Calculations on La2TiZnBiAsO2 [#24] with DFT-r2SCAN yield an atomic volume of 21 Å³/atom.